With r2SCAN+U, we obtain for La2MnRuO6 (space group R-3) an enthalpy of formation of -2.75 eV/atom.